Computed values

With SevenNet-0 (machine-learned potential), we obtain for As3Nb4O16P (space group P1, No. 1) an energy of formation of -2.01 eV/atom.
With SevenNet-0 (machine-learned potential), we obtain for ordered BiSbSe1.5Te1.5 (space group Pm, No. 6) an energy of formation of -0.27 eV/atom.
Calculations on ordered Hf0.5Zr0.25Ti0.25N (space group Pmmm, No. 47) with GGA-PBEsol yield an energy of formation of -1.95 eV/atom.
Calculations on AlGaO3 (space group R3c) with MACE-MPA-0 (machine-learned potential) yield an energy of formation of -2.58 eV/atom.
With PET-OMat-S+D3(BJ) (machine-learned potential), we obtain for MnS2 (space group P-1, No. 2) an energy of formation of -0.69 eV/atom. As measured, MnS2 (hauserite, Pa-3) has a formation enthalpy of -223.8 kJ/mol, or -0.7732 eV/atom (298.15 K).
With GGA-PBEsol, we obtain for In2Ga2AlP5 (space group Cm) an energy of formation of -0.35 eV/atom.
Calculations on a sheet of MnNiSe2 (space group R3m) (1 layer) with SevenNet-l3i5 (machine-learned potential) (remark: doubtful: it includes the strain energy of another functional's geometry) yield an energy of formation of -0.23 eV/atom.
Calculations on ClGePSn (space group Pmn2_1, No. 31) with rev-vdW-DF2 yield an energy of formation of -0.35 eV/atom.